DFT results

When Cd<sub>2</sub>Ga<sub>2</sub>O<sub>5</sub> in R3m, No. 160 is calculated with r²SCAN, the magnetization M is 0.00 μB/atom.
When As2Se6S in C2/m is calculated with r2SCAN+D4, the magnetization M is 0.00 μB/atom.
When Tb2ZrAl9 in P4/mmm is calculated with r²SCAN (remark: 4f moments left out), the magnetization M is 0.00 μB/atom.
We ran r2SCANh on Mg<sub>16</sub>OSe<sub>8</sub>S<sub>7</sub> in I-42m, No. 121 and found that its magnetization M is 0.00 μB/atom.
We ran r²SCAN on Sc<sub>2</sub>AgAl in P4/mmm, No. 123 and found that its magnetization M is 0.00 μB/atom.
We ran r2SCAN+rVV10 on Rb<sub>2</sub>TaNiS<sub>4</sub> in C2/c, No. 15 (remark: the magnetic order is undecided) and found that its magnetization M is 0.12 μB/atom.
When In<sub>36</sub>ReTe<sub>18</sub>Se<sub>17</sub> in P3m1, No. 156 is calculated with r2SCAN+rVV10 (remark: the magnetic order is undecided), the magnetization M is 0.04 μB/atom.
When Cu7Au3 in C2/m is calculated with r²SCAN, the magnetization M is 0.00 μB/atom.
We ran r²SCAN on MgCu<sub>3</sub> in Pmmn, No. 59 and found that its magnetization M is 0.00 μB/atom.
When D019 GdAl<sub>3</sub> is calculated with r²SCAN, the magnetization M is 0.00 μB/atom.
When TlSnPS<sub>4</sub> in Pna2<sub>1</sub>, No. 33 is calculated with HSEsol, the magnetization M is 0.00 μB/atom.
When Sc<sub>4</sub>SiS<sub>3</sub> in I4/mmm, No. 139 is calculated with r²SCAN, the magnetization M is 0.00 μB/atom.